First-principles data

We ran r2SCAN+rVV10 on Li2IrPtCdAl3 in No. 25 and found that its modulus of rigidity is 47.2 GPa and its tensile modulus is 126 GPa.

We ran DFT-r2SCAN on ordered Hg0.5Zn0.5I in No. 119 and found that its bulk elastic modulus is 10 GPa.

When LaMnAsTe in I-4m2 is calculated with DFT-HSE06, the computed energy gap is 0.37 eV.

We ran DFT-r2SCAN on ScNiAs in No. 216 and found that its cell volume per atom is 16.2 A^3/atom.

When AgGa4P3Se2 in C2/c is calculated with r2SCAN+rVV10, the net magnetic moment μ is 0.00 μB/atom.

We ran DFT-r2SCAN on Cr3BC in No. 63 and found that its enthalpy of formation is -0.12 eV/atom.

When Cr5Ge in No. 129 is calculated with DFT-r2SCAN, the max. atomic moment is 2.75 μB, the magnetization is 0.30 T and the magnitude of the spin polarization at the Fermi level is 99 %.

We ran DFT-r2SCAN on BiGa2OF7 in No. 44 and found that its cell volume per atom is 14.2 A^3/atom.

When the (10-2) face of PtMoO5 in No. 14 is calculated with DFT-r2SCAN, the surface formation energy is 0.84 J/m2.

We ran r2SCAN+rVV10 on GeSe3 in P21/c and found that its density ρ is 4.66 g/cm^3, its energy relative to competing phases is 25 meV per atom and its cohesive energy per atom is 3.24 eV/atom. Experimentally, GeSe3 (amorphous) has a density of 4.355 g/cm³ (293 K).

We ran DFT-r2SCAN on Na7AgPd4Te8 in Pmn21 and found that its net magnetic moment μ is 0.00 μB/atom.

When the (001) face of ThFe2Ge2 in No. 139 is calculated with DFT-r2SCAN, the workfunction is 2.83 eV.

We ran r2SCAN+D4 on Zr2IrPtGeAs in No. 11 and found that its enthalpy of formation is -1.04 eV/atom.

We ran r2SCAN+rVV10 on V2MoO8 in C2/m and found that its net magnetic moment μ is 0.00 μB/atom.

We ran DFT-r2SCAN on LiV2S4 in No. 164 (NM calculation) and found that its cell volume per atom is 16.1 A^3/atom.

We ran DFT-r2SCAN on the (100) face of YMn4C4 in No. 87 and found that its surface formation energy is 1.94 J/m2.

We ran r2SCAN+rVV10 on HfTa2O7 in No. 62 and found that its density ρ is 9.46 g/cm^3, its energy relative to competing phases is 49 meV per atom and its cohesive energy per atom is 7.63 eV/atom.

When Ca4Ga5As in P21/m is calculated with DFT-r2SCAN, the cell volume per atom is 22.7 A^3/atom.

When Be4NiO5 in No. 31 is calculated with DFT-r2SCAN, the enthalpy of formation is -2.55 eV/atom.

When BaHg2(AsO4)2 in No. 2 is calculated with DFT-HSE06, the computed energy gap is 2.57 eV.

We ran DFT-r2SCAN on Cu5MgO8 in No. 14 and found that its density ρ is 5.50 g/cm^3, its energy relative to competing phases is 15 meV per atom and its cohesive energy per atom is 4.10 eV/atom.

We ran DFT-r2SCAN on Cu2RhTiO6 in No. 2 and found that its enthalpy of formation is -1.54 eV/atom.

When Mo2SbO6 in No. 136 is calculated with r2SCAN+U, the enthalpy of formation is -1.91 eV/atom.

When Zr3Si in No. 86 is calculated with DFT-r2SCAN, the net magnetic moment μ is 0.00 μB/atom.